Calculated properties

Compound & Case & Method & Remark & ¹⁷O C_Q [MHz] & Quadrupole asymmetry parameter η \\
\hline
a-InGaZnO$_4$ (low density, 5.24 g/cc) & O atom (bonded to 2 Ga and 2 Zn; 2.96 Å from the defect) at interstitial H (charge -1; as H on metal; nearest metals In at 1.7 Å, Ga at 2.7 Å, Zn at 3.0 Å, Zn at 3.3 Å and Ga at 3.5 Å) & DFT (r2SCAN) & such values missed their lab check; a learned potential made the glass; usually not the lowest form at this charge & -2.74 & 0.34 \\